Simulation summary

* C10H14FeN4O12 (P-1), at 8 GPa: DFT-LDA largest atomic spin magnetic moment 3.599 μB